Calculated properties

Q: What does DFT-PBEsol give for ZrSi3C2Ge2 [R3m] (under 16 GPa)?
A: The density of states N(E) averaged over approximately E_F ± 0.2 eV is 0.336 states/eV per atom.

Q: What does revTPSS give for W4S3Se5 [P3m1] (ε_biax = +2% in the (0001) plane, all other strains zero)?
A: The CBM effective mass is 0.41 m_e.

Task: estimate the DFT-PBEsol result for MgSnO2 [P3m1].
Answer: V/N 15.0 A^3/atom

Q: What does DFT-PBE give for B1 indium mononitride (lattice fixed to that of ZrN)?
A: The average distance from each atom to its closest neighbor is 2.292 angstrom and the average In-site bond length (6 nearest neighbors) is 2.292 angstrom.

Q: What does PET-MAD-S 1.6 (machine-learned potential) give for SnGe [I-4m2] (uniaxial strain ε = +1% along [110])?
A: The E(ε) − E(0) is 0.648 meV/atom and the uniaxial stress (+ tensile, − compressive) is 0.906 GPa.

Q: What does GW (G0W0 from PBE) give for PbGeCl4 [R-3m]?
A: The calculated electronic band gap is 4.20 eV.

Task: estimate the r2SCAN+D3(BJ) result for B1 germanium carbide.
Answer: V/N 10.1 A^3/atom

Q: What does DFT-PBE give for GeGa2Te4 [I-4m2] (lattice fixed to that of GeSc2Te4)?
A: The density of states N(E) averaged over approximately E_F ± 0.2 eV is 0.621 states/eV per atom.